{"compound": "amorphous SiO2 with a surface F density of 4.1 nm⁻²", "system": "reaction F* + Hf(MeCp)2Me(OMe) → OMe* + Hf(MeCp)2MeF (Hf(MeCp)2Me(OMe) = methoxo(methyl)bis(methylcyclopentadienyl)hafnium), 1.45 nm² cell", "method": "rev-vdW-DF2//r2SCAN+rVV10", "remark": "r2SCAN+rVV10 missed its lab check on barriers; a higher saddle may lie on the way; an unconfirmed saddle; one patch of a glass that a learned potential made; the slab has a lower form", "TS energy relative to separated reactants [eV]": -0.02}
{"compound": "bare W(110)", "system": "reaction ZrCl4 → ZrCl3* + Cl* at a full inhibitor layer of aniline (bound by aniline → C6H6N* + ½ H2; 2.7 per nm²), 1.48 nm² cell, gas at 10 Pa", "method": "transition-state theory on rev-vdW-DF2//r2SCAN+rVV10", "remark": "not checked against measurements; with estimated vibrations", "log10 of the gross forward rate per site in s⁻¹ at 250 °C, not corrected for the reverse reaction": 4.2}
{"compound": "hydroxyl-covered (-111) face of monoclinic-phase HfO2 with 2.3 singly coordinated and 2.3 bridging OH species per nm²", "system": "MoO2Cl2 adsorbed on a full inhibitor layer of (dimethylamino)trimethylsilane (bound by SiMe3(NMe2) + H* → SiC3H9* + C2H7N; 3.1 per nm²), less one molecule per cell,, 1.31 nm² cell, gas at 10 Pa", "method": "transition-state theory on optB88-vdW//r2SCAN+rVV10", "remark": "not checked against measurements; the reference layer relaxed to a lower form; with estimated vibrations", "log10 θeq of the intact molecule at 400 °C, neglecting reactions": -0.8}
{"compound": "clean (0001) facet of Ru", "system": "reaction [C4H11O3Si]H* + HfCl4 → [C4H11O3Si]HfCl3* + HCl at a full inhibitor layer of butyltrihydroxysilane (bound by Si(nBu)(OH)3 → SiC4H11O3* + ½ H2; 5.1 per nm²), 1.57 nm² cell", "method": "r2SCAN+rVV10", "remark": "not checked against measurements", "TS energy relative to separated reactants [eV]": 0.93, "activation barrier from the adsorbed state [eV]": 1.30, "reaction energy to the adsorbed products, relative to the separated reactants [eV]": 0.88, "ΔE_rxn (separated reactants → separated products) [eV]": 0.83}
{"compound": "clean (111) facet of Cu", "system": "reaction Ru(EtCp)2 → Ru(EtCp)* + EtCp* (Ru(EtCp)2 = bis(ethylcyclopentadienyl)ruthenium) at a full inhibitor layer of (dimethylamino)dimethyl(octyl)silane (bound by SiMe2(nOct)(NMe2) → SiC12H28N* + ½ H2; 1.3 per nm²), 1.48 nm² cell, gas at 10 Pa", "method": "transition-state theory on rev-vdW-DF2//r2SCAN+rVV10", "remark": "not checked against measurements; a surface atom is drawn up, over an unknown barrier; from a constrained structure, not a true saddle; with estimated vibrations", "decadic logarithm of the rate coefficient in s⁻¹ for reaction out of the adsorbed state at 250 °C": -20.1}
{"compound": "amorphous MoO3 with an OH density of 4.1 nm⁻², as a model of native Mo oxide", "system": "reaction O-H* + HfCl4 → O-HfCl3* + HCl at a full inhibitor layer of pyridine (bound by pyridine → C5H4N* + H*; 2.0 per nm²), 1.46 nm² cell", "method": "HSE06-D3(BJ)//r2SCAN+rVV10", "remark": "not checked against measurements; from a constrained structure, not a true saddle; its electronic state is in doubt; one patch of a glass that a learned potential made", "TS energy relative to separated reactants [eV]": -1.01, "activation barrier from the adsorbed state [eV]": 1.20, "shift of the transition-state energy by the inhibitor, inhibited less uninhibited surface, each at its best site [eV]": -0.50}
{"compound": "pristine TiN(100)", "system": "reaction [C4H11O3Si]* + Mo(CO)6 → [C4H11O3Si]Mo(CO)5* + CO at a full inhibitor layer of butyltrihydroxysilane (bound by Si(nBu)(OH)3 → SiC4H11O3* + ½ H2; 5.6 per nm²), less one molecule per cell,, 1.78 nm² cell", "method": "rev-vdW-DF2//r2SCAN+rVV10", "remark": "not checked against measurements", "reaction energy to the adsorbed products, relative to the separated reactants [eV]": 1.76}
{"compound": "clean (0001) facet of Co", "system": "reaction [C4H10O3P]* + Ru(tmm)(CO)3 → [C4H10O3P]Ru(tmm)(CO)2* + CO (Ru(tmm)(CO)3 = tricarbonyl(trimethylenemethane)ruthenium) at a full inhibitor layer of butylphosphonic acid (bound by BuPO3H2 → PC4H10O3* + ½ H2; 5.4 per nm²), less one molecule per cell,, 1.47 nm² cell", "method": "r2SCAN+rVV10", "remark": "an unconfirmed saddle", "reacting Ru-O distance at the transition state [Å]": 2.29, "reacting Ru-C distance at the transition state [Å]": 2.47}
{"compound": "native oxide of Co metal (wurtzite CoO(0001) model, 5.7 bridging OH groups per nm²)", "system": "reaction O-[C6H11]* + Ru(EtCp)2 → O-Ru(EtCp)* + [C6H11]EtCp* (Ru(EtCp)2 = bis(ethylcyclopentadienyl)ruthenium) at a full inhibitor layer of 3-hexyne (bound by hexyne + H* → C6H11*; 2.8 per nm²), less one molecule per cell,, 1.40 nm² cell", "method": "HSE06-D3(BJ)//r2SCAN+rVV10", "remark": "not checked against measurements; a higher saddle may lie on the way; an unconfirmed saddle", "TS energy relative to separated reactants [eV]": 2.76, "activation barrier from the adsorbed state [eV]": 3.68}
{"compound": "clean (110) facet of Mo", "system": "reaction MoO2Cl2 → MoO2Cl2* (between the inhibitors) at a full inhibitor layer of CF3C2H4SH (bound by CF3C2H4SH → C3H4SF3* + ½ H2; 5.9 per nm²), less one molecule per cell,, 1.54 nm² cell, gas at 10 Pa", "method": "transition-state theory on r2SCAN+rVV10", "remark": "not checked against measurements; from a constrained structure, not a true saddle; the reference layer relaxed to a lower form; the top may be a constrained point on the way into the layer; with estimated vibrations", "Arrhenius parameter Ea for the rate constant from the adsorbed state at 400 °C [eV]": 0.59, "log10 A (s⁻¹), reaction from the adsorbed state, 400 °C": 12.2, "decadic logarithm of the rate coefficient in s⁻¹ for reaction out of the adsorbed state at 400 °C": 7.8, "log10 of the reverse rate constant in s⁻¹ at 400 °C": -9.1, "log10 of the reaction probability per impingement at T = 400 °C": -6.3}
{"compound": "amorphous Al2O3 with 7.2 OH/nm²", "system": "reaction [C8H17O3P]H* + MoO2Cl2 → [C8H17O3P]MoO2Cl* + HCl at a full inhibitor layer of octylphosphonic acid (bound by OctPO3H2 → OctPO3H2*; 4.5 per nm²), less one molecule per cell,, 1.11 nm² cell", "method": "HSE06-D3(BJ)//r2SCAN+rVV10", "remark": "not checked against measurements; a chelated product may be lower; one patch of a glass that a learned potential made; the reference layer relaxed to a lower form; the slab has a lower form", "ΔE_rxn (separated reactants → separated products) [eV]": 0.17}
{"compound": "Ge(100)-(2×1), with one H on each dimer atom", "system": "reaction MoO2Cl2 → MoO2Cl2* (in which the surface's Ge-Ge bond parts), 1.28 nm² cell", "method": "optB88-vdW//r2SCAN+rVV10", "remark": "not checked against measurements", "ΔE_rxn (separated reactants → adsorbed products, surface annealed) [eV]": -0.56}
{"compound": "β-Si3N4(0001) terminated with 6.0 Cl/nm² and 6.0 NH/nm²", "system": "reaction Cl* + RuO4 → RuO4Cl* (bound by one of its O in the place of that Cl), 1.50 nm² cell", "method": "r2SCAN+rVV10", "newly formed Ru-Cl bond length in the product [Å]": 2.43, "newly formed O-Si bond length in the product [Å]": 1.65}
{"compound": "amorphous WO3 with 4.1 OH per nm² (a model of tungsten's native oxide), carrying the product of O-H* + Ru(acac)2(CO)2 → O-Ru(acac)(CO)2* + Hacac", "system": "reaction Ru(acac)(CO)2* + H2 → RuH(CO)2* + Hacac, 1.46 nm² cell, gas at 10 Pa", "method": "transition-state theory on ωB97M-V//r2SCAN+rVV10", "remark": "not checked against measurements; one patch of a glass that a learned potential made; the precursor's own reaction is doubtful", "log10 of the rate coefficient for desorption of the gaseous product in s⁻¹ at 250 °C": 12.6}